{"compound": "the first intermediate in the aqueous cleavage of the Ge-O bond of Ge(OH)F2-OGe(OH)3 (a cluster model of GeO2) by H2O2 (keeping its O-O bond)", "system": "3 further explicit waters, etchant at 1 mol/L, associative path; at this point: adduct", "method": "ωB97M-V/SMD//B3LYP-D4", "Ge-O Wiberg bond order (bond to the leaving group)": 0.74, "intrinsic atomic orbital charge on the central Ge [e]": 1.84, "intrinsic atomic orbital charge on the leaving O [e]": -0.94}
{"compound": "transition state 3 in the aqueous-phase Ge–O scission of the GeO2 model cluster Ge(OH)2F-OGe(OH)3 by HF", "system": "3 further explicit waters, etchant at 1 mol/L, associative path; at this point: Ge-O forms", "method": "ωB97M-V/SMD//B3LYP-D4", "Ge-O Wiberg bond order (bond to the leaving group)": 0.70, "intrinsic atomic orbital charge on the central Ge [e]": 1.80, "intrinsic atomic orbital charge on the leaving O [e]": -0.93, "Ge-O Wiberg bond order (forming bond)": 0.10}
{"compound": "sixth transition state in the aqueous cleavage of the Ge-O bond of Ge(OH)F2-OGe(OH)3 (a cluster model of GeO2) by OH⁻", "system": "3 further explicit waters, etchant at 1 mol/L, associative path; at this point: Ge-O breaks", "method": "ωB97M-V/SMD//B3LYP-D4", "Ge-O Wiberg bond order (bond to the leaving group)": 0.07, "intrinsic atomic orbital charge on the central Ge [e]": 1.78, "intrinsic atomic orbital charge on the leaving O [e]": -0.86}
{"compound": "Ge(OH)3-OGeH3 dissolved in water", "system": "bond at the dash intact, prior to any attack", "method": "ωB97M-V/SMD//B3LYP-D4", "Ge-O Wiberg bond order (bond to the leaving group)": 0.81, "intrinsic atomic orbital charge on the central Ge [e]": 1.78, "intrinsic atomic orbital charge on the leaving O [e]": -0.94, "HOMO energy [eV]": -10.883, "LUMO energy (may be a diffuse state) [eV]": 0.507}
{"compound": "TS3 for Ge–O bond cleavage in Ge(OH)3-OGeH3 (GeO2 cluster model) by aqueous HF2⁻", "system": "3 further explicit waters, etchant at 1 mol/L, associative path; at this point: Ge-O breaks", "method": "ωB97M-V/SMD//B3LYP-D4", "Ge-O Wiberg bond order (bond to the leaving group)": 0.08, "intrinsic atomic orbital charge on the central Ge [e]": 1.81, "intrinsic atomic orbital charge on the leaving O [e]": -0.86}
{"compound": "transition state 2 of the aqueous-phase Ge(OH)3-OGe(OH)3 + HCl reaction (Ge–O scission, cluster model of GeO2)", "system": "3 further explicit waters, etchant at 1 mol/L, its parts already together, associative path; at this point: H transfer", "method": "ωB97M-V/SMD//B3LYP-D4", "Ge-O Wiberg bond order (bond to the leaving group)": 0.48, "intrinsic atomic orbital charge on the central Ge [e]": 1.62, "intrinsic atomic orbital charge on the leaving O [e]": -0.85}
{"compound": "second transition state in the aqueous cleavage of the Ge-O bond of Ge(OH)3-OSi(OH)3 (a cluster model of SiGe's oxide) by HCl", "system": "3 further explicit waters, etchant at 1 mol/L, its parts already together, associative path; at this point: H transfer", "method": "ωB97M-V/SMD//B3LYP-D4", "Ge-O Wiberg bond order (bond to the leaving group)": 0.42, "intrinsic atomic orbital charge on the central Ge [e]": 1.61, "intrinsic atomic orbital charge on the leaving O [e]": -0.90}
{"compound": "second transition state in the aqueous cleavage of the Ge-O bond of Ge(OH)3-OSiH3 (a cluster model of SiGe's oxide) by NH2OH (by its O)", "system": "3 further explicit waters, etchant at 1 mol/L, associative path; at this point: Ge-O breaks and H transfer", "method": "ωB97M-V/SMD//B3LYP-D4", "Ge-O Wiberg bond order (bond to the leaving group)": 0.24, "intrinsic atomic orbital charge on the central Ge [e]": 1.73, "intrinsic atomic orbital charge on the leaving O [e]": -0.91}
{"compound": "transition state 2 of the aqueous-phase GeF3-OGe(OH)3 + H3PO4 reaction (Ge–O scission, cluster model of GeO2)", "system": "3 further explicit waters, etchant at 1 mol/L, associative path; at this point: Ge-O forms", "method": "ωB97M-V/SMD//B3LYP-D4", "Ge-O Wiberg bond order (bond to the leaving group)": 0.73, "intrinsic atomic orbital charge on the central Ge [e]": 1.87, "intrinsic atomic orbital charge on the leaving O [e]": -0.93, "Ge-O Wiberg bond order (forming bond)": 0.04}
{"compound": "the second transition state in the aqueous cleavage of the Ge-O bond of Ge(OH)2F-OGe(OH)3 (a cluster model of GeO2) by H3PO4", "system": "3 further explicit waters, etchant at 1 mol/L, associative path; at this point: H transfer", "method": "ωB97M-V/SMD//B3LYP-D4", "Ge-O Wiberg bond order (bond to the leaving group)": 0.43, "intrinsic atomic orbital charge on the central Ge [e]": 1.79, "intrinsic atomic orbital charge on the leaving O [e]": -0.86}
{"compound": "the second intermediate in the aqueous cleavage of the Ge-O bond of Ge(OH)3-OGe(OH)3 (a cluster model of GeO2) by HCl", "system": "3 further explicit waters, etchant at 1 mol/L, its parts already together, associative path; at this point: adduct", "method": "ωB97M-V/SMD//B3LYP-D4", "Ge-O Wiberg bond order (bond to the leaving group)": 0.41, "intrinsic atomic orbital charge on the central Ge [e]": 1.61, "intrinsic atomic orbital charge on the leaving O [e]": -0.79, "Ge-Cl Wiberg bond order (new bond)": 0.62}
{"compound": "first intermediate in the aqueous cleavage of the Ge-O bond of Ge(OH)3-OSiH3 (a cluster model of SiGe's oxide) by HCl", "system": "3 further explicit waters, etchant at 1 mol/L, its parts already together, associative path; at this point: adduct", "method": "ωB97M-V/SMD//B3LYP-D4", "Ge-O Wiberg bond order (bond to the leaving group)": 0.57, "intrinsic atomic orbital charge on the central Ge [e]": 1.63, "intrinsic atomic orbital charge on the leaving O [e]": -0.96, "Ge-Cl Wiberg bond order (new bond)": 0.49}
{"compound": "transition state 3 in the aqueous-phase Ge–O scission of the GeO2 model cluster Ge(OH)3-OGe(OH)3 by HCl", "system": "3 further explicit waters, etchant at 1 mol/L, its parts already together, associative path; at this point: Ge-O breaks", "method": "ωB97M-V/SMD//B3LYP-D4", "Ge-O Wiberg bond order (bond to the leaving group)": 0.20, "intrinsic atomic orbital charge on the central Ge [e]": 1.60, "intrinsic atomic orbital charge on the leaving O [e]": -0.82}
{"compound": "the fourth transition state in the aqueous cleavage of the Ge-O bond of Ge(OH)2F-OGe(OH)3 (a cluster model of GeO2) by water", "system": "3 further explicit waters, in pure water, associative path; at this point: Ge-O breaks", "method": "ωB97M-V/SMD//B3LYP-D4", "Ge-O Wiberg bond order (bond to the leaving group)": 0.09, "intrinsic atomic orbital charge on the central Ge [e]": 1.83, "intrinsic atomic orbital charge on the leaving O [e]": -0.85}
{"compound": "TS1 (aqueous Ge–O cleavage by OH⁻, GeCl3-OGeH3 cluster model of GeO2)", "system": "3 further explicit waters, etchant at 1 mol/L, associative path; at this point: Ge-O forms and H transfer", "method": "ωB97M-V/SMD//B3LYP-D4", "Ge-O Wiberg bond order (bond to the leaving group)": 0.84, "intrinsic atomic orbital charge on the central Ge [e]": 1.25, "intrinsic atomic orbital charge on the leaving O [e]": -0.90, "Ge-O Wiberg bond order (forming bond)": 0.04}
{"compound": "the fourth intermediate in the aqueous cleavage of the Ge-O bond of GeCl3-OGeH3 (a cluster model of GeO2) by H2O2 (keeping its O-O bond)", "system": "3 further explicit waters, etchant at 1 mol/L, associative path; at this point: adduct", "method": "ωB97M-V/SMD//B3LYP-D4", "Ge-O Wiberg bond order (bond to the leaving group)": 0.45, "intrinsic atomic orbital charge on the central Ge [e]": 1.25, "intrinsic atomic orbital charge on the leaving O [e]": -0.76}
{"compound": "fifth transition state in the aqueous cleavage of the Ge-O bond of GeF3-OSiH3 (a cluster model of SiGe's oxide) by HF", "system": "3 further explicit waters, etchant at 1 mol/L, associative path; at this point: Ge-O breaks", "method": "ωB97M-V/SMD//B3LYP-D4", "Ge-O Wiberg bond order (bond to the leaving group)": 0.05, "intrinsic atomic orbital charge on the central Ge [e]": 1.90, "intrinsic atomic orbital charge on the leaving O [e]": -0.86}
{"compound": "first intermediate in the aqueous cleavage of the Ge-O bond of Ge(OH)3-OSiH3 (a cluster model of SiGe's oxide) by H2SO4", "system": "3 further explicit waters, etchant at 1 mol/L, its parts already together, associative path; at this point: adduct", "method": "ωB97M-V/SMD//B3LYP-D4", "Ge-O Wiberg bond order (bond to the leaving group)": 0.74, "intrinsic atomic orbital charge on the central Ge [e]": 1.74, "intrinsic atomic orbital charge on the leaving O [e]": -0.97}
{"compound": "transition state 2 of the aqueous-phase Ge(OH)3-OGe(OH)3 + HF reaction (Ge–O scission, cluster model of GeO2)", "system": "3 further explicit waters, etchant at 1 mol/L, associative path; at this point: H transfer", "method": "ωB97M-V/SMD//B3LYP-D4", "Ge-O Wiberg bond order (bond to the leaving group)": 0.46, "intrinsic atomic orbital charge on the central Ge [e]": 1.78, "intrinsic atomic orbital charge on the leaving O [e]": -0.84}
{"compound": "the first intermediate in the aqueous cleavage of the Ge-O bond of Ge(OGeH3)(OH)2-OGeH3 (a cluster model of GeO2) by H2O2 (keeping its O-O bond)", "system": "3 further explicit waters, etchant at 1 mol/L, associative path; at this point: adduct", "method": "ωB97M-V/SMD//B3LYP-D4", "Ge-O Wiberg bond order (bond to the leaving group)": 0.74, "intrinsic atomic orbital charge on the central Ge [e]": 1.71, "intrinsic atomic orbital charge on the leaving O [e]": -0.93}
{"compound": "first reaction intermediate formed when the HF2⁻ ion cleaves the Ge-O bond of GeF3-OGe(OH)3 (a model cluster for GeO2) in aqueous solution", "system": "3 further explicit waters, etchant at 1 mol/L, associative path; at this point: adduct", "method": "ωB97M-V/SMD//B3LYP-D4", "Ge-O Wiberg bond order (bond to the leaving group)": 0.75, "intrinsic atomic orbital charge on the central Ge [e]": 1.91, "intrinsic atomic orbital charge on the leaving O [e]": -0.94}
{"compound": "second intermediate in the aqueous cleavage of the Ge-O bond of Ge(OH)3-OH by HCl", "system": "3 further explicit waters, etchant at 1 mol/L, its parts already together, associative path; at this point: adduct", "method": "ωB97M-V/SMD//B3LYP-D4", "Ge-O Wiberg bond order (bond to the leaving group)": 0.44, "intrinsic atomic orbital charge on the central Ge [e]": 1.62, "intrinsic atomic orbital charge on the leaving O [e]": -0.70, "Ge-Cl Wiberg bond order (new bond)": 0.60}
{"compound": "intermediate in the aqueous cleavage of the Ge-O bond of Ge(OH)3-OSi(OH)3 (a cluster model of SiGe's oxide) by HF2⁻", "system": "3 further explicit waters, etchant at 1 mol/L, associative path; at this point: adduct", "method": "ωB97M-V/SMD//B3LYP-D4", "Ge-O Wiberg bond order (bond to the leaving group)": 0.68, "intrinsic atomic orbital charge on the central Ge [e]": 1.77, "intrinsic atomic orbital charge on the leaving O [e]": -0.99, "Ge-F Wiberg bond order (new bond)": 0.47}
{"compound": "the second intermediate in the aqueous cleavage of the Ge-O bond of Ge(OH)3-OGeH3 (a cluster model of GeO2) by F⁻", "system": "3 further explicit waters, etchant at 1 mol/L, associative path; at this point: adduct", "method": "ωB97M-V/SMD//B3LYP-D4", "Ge-O Wiberg bond order (bond to the leaving group)": 0.30, "intrinsic atomic orbital charge on the central Ge [e]": 1.71, "intrinsic atomic orbital charge on the leaving O [e]": -0.80, "Ge-F Wiberg bond order (new bond)": 0.49}